{"compound": "cubic boron nitride (BN)", "space_group": "F-43m", "system": "S(N)-V(B) pair, charge +1, spin 1/2, about Cs symmetry, nucleus: B with 4 N at 1.54 to 1.56 Å, 1.54 Å from the atom with the most spin, mean of 2 alike", "method": "r2SCAN on HSE06 geometries", "remark": "may be spin-contaminated", "quadrupole coupling eQVzz/h of ¹¹B [MHz]": -0.21, "net spin on the atom (in its Voronoi cell) [electrons]": -0.007}
{"compound": "fivefold site of ScF₃(100)", "system": "ligand transfer F* + AlCl(CH3)2 → CH3* + AlFCl(CH3), which hands CH3 to a top Sc atom (originally bonded to 5 F; already with 2 CH3 in place of as many F), 1.62 nm² cell", "method": "RPBE//r2SCAN+rVV10", "remark": "r2SCAN+rVV10 missed its lab check on barriers; a lower path may exist; other bonds change too; the product has a lower form", "overall barrier (largest rise from any state to a later one, desorption included) [eV]": 2.78}